Computed values

Calculations on Ba on the Hf site in monoclinic HfO₂ (total magnetic moment 1 μB for q = -1 and 0 μB for q = -2) with HSE06 (remark: one charge is never the lowest (negative U); such values missed their lab check) yield a FWHM at 0 K of the luminescence from electron capture by a centre of charge -1 of 0.56 eV.
Calculations on Be on the Si site in 4H-SiC (at the h site of Si, total magnetic moment 1 μ_B for q = -1 and 0 μ_B for q = -2) with HSE06 (remark: such values missed their lab check) yield a FWHM at 0 K of the luminescence from electron capture by a centre of charge -1 of 0.53 eV.
With HISS, we obtain for a nitrogen–silicon divacancy in beta-Si₃N₄ (space group #176) (N site, CN = 3 (Si), d_avg = 1.73 Å, M = 3 μB (q = +2), 2 μB (q = +1)) (remark: the same atoms are lower as another defect; the spin is unsure; such values missed their lab check) a FWHM at 0 K of the luminescence from electron capture by a centre of charge +2 of 0.62 eV.
Calculations on a substitutional S atom in diamond cubic Si (space group #227) (total magnetic moment 0 μB for q = +2 and 1 μB for q = +1) with r2SCAN (remark: such values missed their lab check) yield a FWHM at 0 K of the luminescence from electron capture by a centre of charge +2 of 0.07 eV and an emission FWHM at 0 K for hole capture in charge state +1 of 0.07 eV.